Calculated properties

Crystal & Space group & System & Theory & Remark & Result \\
\hline
interstitial O near the interface of SiO2 on Si(111) & - & 0.6 Å into the Si from interface 1, bonded to 2 Si at charge 0, bonded to 2 Si at charge -2, Fermi level at the VBM of Si, against O2 molecules & DFT-r2SCAN & one site in one model; its depth differs with its charge; not checked against measurements & ΔE$_{f}$, charge state -2 0.27 eV \\
AlInSe$_{3}$ monolayer, α-In$_{2}$Se$_{3}$ structure, selenium-aluminum-selenium-indium-selenium from the bottom & - & relaxed from a polar start, fourfold metal below and sixfold above & r2SCAN+rVV10 & not checked against measurements; another form is lower than the polar one & vacuum-aligned VBM (top-side vacuum, at fractional distance 0.12 from Γ to M) -6.530 eV; Γ-valley conduction band edge E$_{c}$ relative to the vacuum level on the upper side -5.008 eV \\
monoclinic HfO$_{2}$ ($\bar{1}$11) surface after fluorination (18.3 × 10¹⁴ F atoms/cm²) & - & Hf atom (bonded to 4 N, and to F of the surface) of intact adsorbed Hf(NEtMe)4, coverage 0.76 per nm² & r2SCAN on r2SCAN+rVV10 geometries & the surface is metastable, as it has a lower form; a bond of the surface opens & Bader atomic charge q(Hf) in the electronic ground state 2.33 e; atoms-in-molecules (AIM) charge on Hf with the core vacancy present and its charge counted 2.32 e; change in adsorbate Bader electron population from the ground state to the core-hole state (overestimates electron transfer) 0.10 \\
gaseous SnCl2(OiPr) & - & name: dichloro(isopropoxo)tin & binary-encounter-Bethe (BEB) theory on G0W0 levels//ωB97X-D3(BJ) & not checked against measurements & total electron impact ionisation cross-section at 10 eV 0.0558 Å²; total electron impact ionisation cross-section at 12 eV 0.447 Å²; total electron impact ionisation cross-section at 15 eV 2.85 Å²; total electron impact ionisation cross-section at 20 eV 7.79 Å²; total electron impact ionisation cross-section at 30 eV 14.6 Å²; total electron impact ionisation cross-section at 50 eV 20.0 Å² \\
reactant complex of the gas-phase ligand exchange Cu(iPr-amd) + SiCl4 → CuCl + SiCl3N(C(CH3)(NCH(CH3)2))(CH(CH3)2) & - & singlet; iPr-amd: N,N'-diisopropylacetamidinate & PBE0-D3(BJ)//ωB97X-D3(BJ) & not checked against measurements & relative enthalpy at 298 K (vs. separated reactants) -60.4 kJ/mol \\
scandium-doped Hf$_{0.25}$Zr$_{0.75}$O$_{2}$ in the polar Pca2_1 phase, Sc on 12.5% of cation sites with compensating V_O on 3.12% of O sites & - & stress-free, one quasi-random Zr21Hf7Sc4O62 cell, uniform polarization reversal with oxygen crossing the cation planes, through Pbcm & DFT (LDA) & the same calculation in r2SCAN+rVV10 missed its lab check; real films switch at far lower fields & intrinsic coercive field for forward switching, from the steepest slope of the energy path 18.6 MV/cm; intrinsic coercive field from the maximum slope of the switching path, backward 18.8 MV/cm \\
reaction Rh(EtCp)(cod)* → Rh(cod)* + (EtCp)* on Rh(111) precovered with 5.7 NH per nm² & - & 1.57 nm² cell, cod: 1,5-cyclooctadiene & optB88-vdW//rev-vdW-DF2 & the same calculation in rev-vdW-DF2 missed its lab check on clean surfaces' barriers; the clean surface's value is doubtful; the saddle is mainly another motion than the bond's breaking; it binds differently on the clean surface & transition-state destabilisation relative to the clean surface, both energies referenced to the gas (positive = less stable) 1.01 eV \\
argutite (germanium oxide) & - & osmium substitutional on germanium ($\mathrm{Os_{Ge}}$), charge +1, spin 3/2, about D2h symmetry, nucleus: Os with 6 O at 1.93 to 1.94 Å, part of the defect and with the most spin & PBEsol on HSE06 geometries & the ground state is unsure; not a gapped ground state in this method & Voronoi spin population of the atom 1.835 electrons \\
Ge dangling bond with two Ge and one Si back-bond near the SiO$_{2}$/Si$_{0.25}$Ge$_{0.75}$(001) interface, the Si$_{0.25}$Ge$_{0.75}$ relaxed & - & 0.5 Å into the Si0.25Ge0.75 from interface 2, total charge 0, reaction: Ge• + HF → Ge-F + H & RPBE & one path at one site in one model; not checked against measurements & initial-state energy relative to the isolated neutral dangling bond and gas-phase HF 0.00 eV; final-state energy relative to the isolated neutral dangling bond and gas-phase HF 1.64 eV; ΔE of reaction, isolated reactants to isolated products 1.49 eV \\
thermal ALD of CoAl on Al/Co-terminated CoAl(110) from Co(tmeda)Cl2, then Al(CH3CH(CH2)CH3)3 & - & doses: 10 Pa for 2 s then 100 Pa for 10 s, with 5 s purges, tmeda: tetramethylethylenediamine & a mean-field microkinetic model on RPBE//rev-vdW-DF2 (worse than guessing on published processes) & this model missed its lab check; the model has no sink for the precursor's carbon, so any that stays limits growth; no growth of CoAl, with solid C favoured; that may be false, as this functional puts deposition too far uphill & net number of Al atoms deposited per unit area per cycle at 400 °C -0.0062 atoms/nm²; net number of Co atoms deposited per unit area per cycle at 400 °C 0.00 atoms/nm² \\
gallium(III) arsenide & - & iridium substitutional on gallium ($\mathrm{Ir_{Ga}}$), net spin 0 μB at charge +2 and 1 μB at charge +1 & DD-r2SCAN & from an extrapolated curve; such barriers missed their lab check, and real ones can be far lower & classical electron capture barrier at charge +2 from the configuration coordinate diagram 1.85 eV \\
a Ga vacancy near the interface of Al2SiO5 on GaN(0001) & - & 6.1 Å into the GaN from interface 1, the Ga face, (0001), of GaN against Al2SiO5, at a site bonded to 4 N & DFT-r2SCAN & one site in one model; the same calculation in HSE06 missed its lab check & E$_{t}$ − E$_{v}$ (0/-1), GaN 0.85 eV; E$_{t}$ − E$_{v}$ (-1/-2), GaN 1.26 eV; E$_{t}$ − E$_{v}$ (-2/-3), GaN 1.67 eV \\
gaseous ZnPh & - & name: phenylzinc & G0W0@ωB97X-D3(BJ)//ωB97X-D3(BJ) & not checked against measurements & binding energy of the occupied level numbered 7 from the HOMO, degenerate sets counted once 13.4 eV; binding energy of the occupied level numbered 8 from the HOMO, degenerate sets counted once 14.4 eV; binding energy of the occupied level numbered 9 from the HOMO, degenerate sets counted once 14.7 eV; binding energy of the occupied level numbered 10 from the HOMO, degenerate sets counted once 15.3 eV; binding energy of the occupied level numbered 11 from the HOMO, degenerate sets counted once 16.6 eV; binding energy of the occupied level numbered 12 from the HOMO, degenerate sets counted once 16.8 eV \\
wurtzite-structure GaN containing 16.7 at.% beryllium and 16.7 at.% silicon relative to total cations & - & stress-free, one quasi-random Ga32Be8Si8N48 cell, lowest unconstrained path found for polarization reversal in 48 formula units & r2SCAN+rVV10 & - & volume per cation site (TS) 21.10 Å³; c/a ratio at the transition state 1.645; computed bandgap energy (at the transition state) 2.65 eV \\
non-crystalline In-Zn oxide of metal composition In:Zn = 2:1 & - & In atom (bonded to 6 O; 3.86 Å from the defect) at an O vacancy (charge 0; the missing O was bonded to 1 In and 3 Zn; nearest metals Zn at 1.9 Å, In at 2.2 Å, Zn at 2.3 Å, Zn at 2.3 Å and In at 3.3 Å) & DFT-r2SCAN & such values missed their lab check, which had only other elements; a learned potential made the glass; includes a lasting rearrangement of the glass & ¹¹⁵In quadrupole coupling C_Q (eQV_zz/h) 271 MHz; electric-field-gradient (EFG) asymmetry η 0.77 \\
F-43m AlAs with [Se_As] = 1.4×10²¹ cm⁻³ (6.25% of As sites) & - & periodic array of neutral dopants, at the undoped r2SCAN lattice, no spin-orbit coupling & HSE06 on r2SCAN geometries & not checked against measurements & electron–dopant coupling strength (RMS matrix element × cell volume, Δk = 1.11 Å⁻¹, 0.00 eV from the CB edge) 56 eV Å³ \\
InAl$_{3}$As$_{4}$ & P$\bar{4}$3m & iron interstitial defect ($\mathrm{Fe_{i}}$), an ordered alloy, in the growth that favours it most, with chemical potentials relative to the elements of 0 eV for Fe & r2SCAN with HSE06 band edges & a lower state may be missing; not checked against measurements & E$_{f}$(q = +2, E$_{F}$ = E$_{VBM}$) 0.64 eV; E$_{f}$(q = +1, E$_{F}$ = E$_{VBM}$) 1.22 eV; E$_{f}$(q = 0, E$_{F}$ = E$_{VBM}$) 2.62 eV; E$_{f}$(q = -1, E$_{F}$ = E$_{VBM}$) 5.06 eV; E$_{f}$(q = -2, E$_{F}$ = E$_{VBM}$) 7.44 eV; defect formation energy at mid-gap 2.29 eV \\
wurtzite GaN & P63mc & Fe on Ga's site next to Ge on Ga's site, charge 0, spin 2, about C1 symmetry, nucleus: Ga with 4 N at 1.91 to 1.96 Å, 3.19 Å from the atom with the most spin & r2SCAN on HSE06 geometries & - & ⁶⁹Ga quadrupole coupling constant -9.81 MHz; Voronoi spin population of the atom 0.006 electrons \\
added oxygen atom in amorphous Ru$_{46}$W$_{28}$N$_{26}$ & - & mean over cells, most stable site half filled in equilibrium with ideal triplet O2 gas & DFT-r2SCAN & not checked against measurements; a site's energy may be too low, if the glass itself settled; a most stable site has a host atom moved to another place, and a lower one may have been missed; the glass itself settled at a site, which makes this unsure; a learned potential made the glass & log₁₀ P (gas pressure P in bar) at 25 °C -69.1; log₁₀ P (gas pressure P in bar) at 100 °C -53.3; log₁₀ P (gas pressure P in bar) at 400 °C -25.3 \\
clean Pd(111) surface & - & surface Pd atom (bonded to 9 Pd, and to N of the adsorbate; 0.1 Å above the adsorbate-free surface's top heavy atom) beside intact adsorbed pyridine, coverage 0.95 per nm² & r2SCAN on r2SCAN+rVV10 geometries & - & Bader atomic charge q(Pd) in the electronic ground state 0.14 e; atoms-in-molecules (AIM) charge on Pd with the core vacancy present and its charge counted 0.29 e \\
OH-terminated α-cristobalite SiO$_{2}$(101) bearing 4.9 single Si–OH groups per square nanometer & - & C atom (in C8H21N2Sn; bonded to 3 H and C; one of 3 alike) of the adsorbed product of the step O-H* + Sn(tBu)(NMe2)3 → O-Sn(tBu)(NMe2)2* + HNMe2, coverage 0.61 per nm² & r2SCAN ΔSCF on r2SCAN+rVV10 geometries & not checked against measurements; the product may have lower forms & core-level C 1s binding-energy shift (relative to C bonded to 3 H and C in gaseous Sn(tBu)(NMe2)3) 0.24 eV; initial-state part of the C 1s shift (relative to C bonded to 3 H and C in gaseous Sn(tBu)(NMe2)3) 0.86 eV; final-state (screening) part of the C 1s shift (relative to C bonded to 3 H and C in gaseous Sn(tBu)(NMe2)3) -0.62 eV \\
F-43m InSb containing 2.3×10²⁰ cm⁻³ of Mg_In defects (1.56% of In sites) & - & periodic array of neutral dopants, at the undoped r2SCAN+rVV10 lattice, no spin-orbit coupling & TASK on r2SCAN geometries & not checked against measurements & hole–dopant scattering potential (rms matrix element × cell volume) for states 0.42 Å⁻¹ apart and 0.18 eV from the band edge 25 eV Å³ \\
InAl$_{7}$N$_{8}$ & Cm & cerium substitutional on aluminum ($\mathrm{Ce_{Al}}$), an ordered alloy, on the 2a site with 4 N neighbours at a mean 1.91 Å & DFT-HSE06 & not checked against measurements & PL band width W(300 K) for electron capture by the +1 state 0.60 eV \\
SiH$_{2}$F$_{2}$(ads) → SiH$_{2}$F(ads) + F(ads) on clean Si-terminated ZrSi$_{2}$(021), axes c < a < b & - & - & optB88-vdW//rev-vdW-DF2 & not checked against measurements & reaction energy with each species adsorbed separately -0.80 eV \\